{"compound": "substrate-free HfO2 film 5 cation layers thick, cut parallel to the (101) plane of the tetragonal P42/nmc crystal", "system": "hkl for a 3.6 × 3.6 × 5.2 Å cell, 4 O_ads (peroxo) per 45 Å² cell per side", "method": "r2SCAN+rVV10", "remark": "not checked against measurements; the film left that phase as it relaxed, and what it became depends on the search", "ECoN in cation layer 1 (numbered from the side with the higher vacuum level)": 7.4, "ECoN in cation layer 2 (numbered from the side with the higher vacuum level)": 6.1, "ECoN in cation layer 3 (numbered from the side with the higher vacuum level)": 6.0, "ECoN in cation layer 4 (numbered from the side with the higher vacuum level)": 6.3, "ECoN in cation layer 5 (numbered from the side with the higher vacuum level)": 7.1}